{"formula": "TiB", "sg": "Pnma", "case": "+2.4% biaxial strain in the (010) plane", "lab value": "unstrained TiB (Pnma): band gap 0 eV (a metal, no gap)", "xc": "HSE06", "theoretical band gap [eV]": 0.00}
{"formula": "trigonal Ca₂Au₂AsSb", "sg": "P3m1", "case": "+3% biaxial strain in the (0001) plane", "xc": "PBEsol", "V/N [Å3/atom]": 23.0}
{"formula": "tetragonal IrRh₂Pt₁₂", "sg": "I4/m", "case": "at 20 GPa", "xc": "r2SCAN", "remark": "doubtful", "n at 589 nm": 2.102}
{"formula": "rhombohedral AlNiO₃", "sg": "R3c", "xc": "r2SCAN", "electronic DOS in a window of about ±0.2 eV centered on the Fermi energy [states/eV per atom]": 0.186, "VRH shear modulus G [GPa]": 114.6, "aggregate Young's modulus Y (VRH) [GPa]": 297.2, "C11 [GPa]": 406.6, "C12 [GPa]": 180.5, "C13 [GPa]": 152.4}